Relaxed structures from a DFT study of CO adsorbed on GaN(10-10), with one OH on each top Ga and one H on each top N

They can include metastable forms and reference structures, such as a clean host or a free molecule. Learned potentials proposed many of the starting structures, and made any amorphous part.

A slab (CGa48H24N48O13), relaxed in r2SCAN+rVV10 with the first 66 atoms held:
134
Lattice="10.8451 0 0 -4.9375 9.0948 0 0 0 31" pbc="T T F"
H 3.904 1.335 5
H 6.695 2.85 5.001
H -1.358 4.366 5.001
H 1.434 5.881 5.001
H 4.227 7.397 5
H -3.826 8.913 5
O 1.875 0.175 5.474
O 4.667 1.692 5.474
O 7.458 3.207 5.474
O -0.595 4.723 5.474
O 2.197 6.238 5.474
O 4.99 7.754 5.474
H 8.355 1.286 6.27
H 0.302 2.801 6.27
H 3.094 4.317 6.27
H 5.886 5.833 6.27
H -2.167 7.349 6.27
H 0.626 8.865 6.27
Ga 1.416 0.73 7.147
Ga 4.208 2.245 7.147
Ga 7 3.761 7.147
Ga -1.053 5.277 7.147
Ga 1.739 6.793 7.147
Ga 4.531 8.308 7.147
N 8.535 0.926 7.213
N 0.482 2.442 7.213
N 3.275 3.957 7.213
N 6.067 5.473 7.213
N -1.986 6.989 7.213
N 0.806 8.505 7.213
Ga 6.812 0.773 8.089
N 3.098 0.956 8.089
Ga -1.241 2.288 8.089
N 5.89 2.471 8.09
Ga 1.551 3.804 8.089
N -2.163 3.987 8.09
Ga 4.343 5.32 8.089
N 0.629 5.503 8.089
Ga -3.71 6.836 8.089
N 3.421 7.019 8.089
Ga -0.918 8.352 8.089
N -4.632 8.535 8.089
Ga 0.002 0.001 9.917
N 7.124 0.199 9.915
Ga 2.794 1.516 9.917
N -0.929 1.715 9.915
Ga 5.586 3.032 9.918
N 1.863 3.231 9.915
Ga -2.467 4.548 9.918
N 4.656 4.747 9.915
Ga 0.325 6.064 9.917
N -3.397 6.262 9.915
Ga 3.117 7.58 9.917
N -0.605 7.778 9.915
Ga 5.424 0.001 10.837
N 1.702 0.199 10.839
Ga 8.216 1.518 10.838
N 4.494 1.715 10.839
Ga 0.163 3.033 10.837
N 7.285 3.231 10.84
Ga 2.955 4.549 10.837
N -0.767 4.746 10.839
Ga 5.747 6.064 10.838
N 2.025 6.262 10.839
Ga -2.306 7.58 10.837
N 4.817 7.778 10.839
Ga 1.397 0.76 12.671
N 8.52 0.956 12.668
Ga 4.189 2.275 12.671
N 0.468 2.472 12.668
Ga 6.982 3.792 12.671
N 3.259 3.988 12.668
Ga -1.071 5.307 12.671
N 6.051 5.504 12.668
Ga 1.72 6.823 12.671
N -2.001 7.019 12.668
Ga 4.513 8.338 12.671
N 0.791 8.535 12.668
Ga 6.82 0.759 13.588
N 3.097 0.956 13.594
Ga -1.233 2.275 13.588
N 5.891 2.472 13.591
Ga 1.559 3.79 13.589
N -2.163 3.988 13.592
Ga 4.351 5.307 13.588
N 0.63 5.504 13.594
Ga -3.702 6.822 13.588
N 3.421 7.02 13.593
Ga -0.91 8.338 13.589
N -4.632 8.535 13.593
Ga -0.005 0.016 15.419
N 7.126 0.197 15.416
Ga 2.786 1.532 15.42
N -0.927 1.714 15.414
Ga 5.581 3.049 15.414
N 1.865 3.229 15.418
Ga -2.475 4.564 15.417
N 4.657 4.745 15.415
Ga 0.318 6.08 15.418
N -3.396 6.261 15.414
Ga 3.111 7.595 15.418
N -0.604 7.778 15.417
N 1.72 0.168 16.295
N 4.514 1.687 16.288
N 7.304 3.201 16.292
N -0.749 4.718 16.29
N 2.043 6.232 16.295
N 4.836 7.748 16.292
Ga 8.232 1.487 16.357
Ga 0.176 3.004 16.355
Ga 2.971 4.518 16.357
Ga 5.762 6.034 16.356
Ga -2.291 7.548 16.357
Ga 0.502 9.068 16.355
H 1.518 0.511 17.24
H 4.317 2.041 17.23
H 7.099 3.548 17.235
H -0.955 5.066 17.233
H 1.842 6.578 17.239
H 4.632 8.096 17.235
O 8.451 0.795 18.027
O 0.375 2.319 18.03
O 3.192 3.831 18.031
O 5.976 5.345 18.028
O -2.075 6.84 18.021
O 0.712 8.392 18.035
H 9.167 1.242 18.5
H 1.085 2.761 18.513
H 3.919 4.266 18.497
H 6.692 5.787 18.502
H -1.375 7.293 18.509
H 1.426 8.842 18.506
O 2.796 0.717 19.567
C 3.771 1.243 19.779

A slab (CGa48H24N48O13), relaxed in r2SCAN+rVV10 with the first 66 atoms held:
134
Lattice="10.8451 0 0 -4.9375 9.0948 0 0 0 31" pbc="T T F"
H 3.904 1.335 5
H 6.695 2.85 5.001
H -1.358 4.366 5.001
H 1.434 5.881 5.001
H 4.227 7.397 5
H -3.826 8.913 5
O 1.875 0.175 5.474
O 4.667 1.692 5.474
O 7.458 3.207 5.474
O -0.595 4.723 5.474
O 2.197 6.238 5.474
O 4.99 7.754 5.474
H 8.355 1.286 6.27
H 0.302 2.801 6.27
H 3.094 4.317 6.27
H 5.886 5.833 6.27
H -2.167 7.349 6.27
H 0.626 8.865 6.27
Ga 1.416 0.73 7.147
Ga 4.208 2.245 7.147
Ga 7 3.761 7.147
Ga -1.053 5.277 7.147
Ga 1.739 6.793 7.147
Ga 4.531 8.308 7.147
N 8.535 0.926 7.213
N 0.482 2.442 7.213
N 3.275 3.957 7.213
N 6.067 5.473 7.213
N -1.986 6.989 7.213
N 0.806 8.505 7.213
Ga 6.812 0.773 8.089
N 3.098 0.956 8.089
Ga -1.241 2.288 8.089
N 5.89 2.471 8.09
Ga 1.551 3.804 8.089
N -2.163 3.987 8.09
Ga 4.343 5.32 8.089
N 0.629 5.503 8.089
Ga -3.71 6.836 8.089
N 3.421 7.019 8.089
Ga -0.918 8.352 8.089
N -4.632 8.535 8.089
Ga 0.002 0.001 9.917
N 7.124 0.199 9.915
Ga 2.794 1.516 9.917
N -0.929 1.715 9.915
Ga 5.586 3.032 9.918
N 1.863 3.231 9.915
Ga -2.467 4.548 9.918
N 4.656 4.747 9.915
Ga 0.325 6.064 9.917
N -3.397 6.262 9.915
Ga 3.117 7.58 9.917
N -0.605 7.778 9.915
Ga 5.424 0.001 10.837
N 1.702 0.199 10.839
Ga 8.216 1.518 10.838
N 4.494 1.715 10.839
Ga 0.163 3.033 10.837
N 7.285 3.231 10.84
Ga 2.955 4.549 10.837
N -0.767 4.746 10.839
Ga 5.747 6.064 10.838
N 2.025 6.262 10.839
Ga -2.306 7.58 10.837
N 4.817 7.778 10.839
Ga 1.397 0.759 12.671
N 8.521 0.956 12.668
Ga 4.189 2.275 12.671
N 0.468 2.472 12.668
Ga 6.982 3.792 12.671
N 3.259 3.988 12.668
Ga -1.071 5.307 12.671
N 6.052 5.504 12.668
Ga 1.72 6.823 12.671
N -2.001 7.02 12.668
Ga 4.513 8.338 12.671
N 0.79 8.535 12.668
Ga 6.82 0.759 13.587
N 3.097 0.956 13.594
Ga -1.233 2.275 13.588
N 5.891 2.472 13.59
Ga 1.559 3.791 13.589
N -2.163 3.988 13.593
Ga 4.351 5.307 13.587
N 0.629 5.504 13.594
Ga -3.702 6.822 13.588
N 3.421 7.019 13.593
Ga -0.91 8.338 13.589
N -4.632 8.536 13.593
Ga -0.005 0.016 15.419
N 7.126 0.198 15.414
Ga 2.786 1.532 15.419
N -0.927 1.713 15.415
Ga 5.581 3.049 15.413
N 1.865 3.229 15.418
Ga -2.475 4.564 15.417
N 4.657 4.745 15.414
Ga 0.318 6.08 15.419
N -3.396 6.261 15.415
Ga 3.11 7.595 15.418
N -0.604 7.778 15.418
N 1.72 0.169 16.296
N 4.514 1.687 16.286
N 7.304 3.2 16.291
N -0.749 4.718 16.291
N 2.043 6.232 16.294
N 4.835 7.748 16.292
Ga 8.231 1.486 16.356
Ga 0.176 3.003 16.356
Ga 2.972 4.518 16.357
Ga 5.762 6.034 16.355
Ga -2.292 7.549 16.357
Ga 0.503 9.067 16.355
H 1.518 0.513 17.241
H 4.32 2.044 17.227
H 7.098 3.546 17.235
H -0.955 5.065 17.234
H 1.842 6.579 17.238
H 4.632 8.095 17.235
O 8.447 0.793 18.026
O 0.378 2.315 18.029
O 3.197 3.834 18.031
O 5.971 5.341 18.027
O -2.082 6.839 18.022
O 0.724 8.392 18.034
H 9.159 1.24 18.502
H 1.088 2.756 18.513
H 3.93 4.268 18.49
H 6.687 5.782 18.503
H -1.39 7.295 18.519
H 1.444 8.843 18.496
O 2.928 0.77 19.541
C 3.909 1.306 19.692
